Calculated properties

formula & symmetry & theory & remark & result \\
\hline
CaZrBi2 & R-3m & HSE12s & without LO-TO splitting & top optical phonon 182 cm-1 \\
AcRhH6 & R-3m & HSE06 & - & computed smallest direct gap 3.371 eV \\
CaScAu$_2$Pb$_2$ & P-3m1, No. 164 & LDA & doubtful: it relaxed to a cell whose proportions differ from the given one's by over 8% & density of states within about 0.2 eV of the Fermi level 0.551 states/eV per atom \\
tetragonal NaGaTe2 & I4/mcm & SCAN & - & computed band gap 0.50 eV \\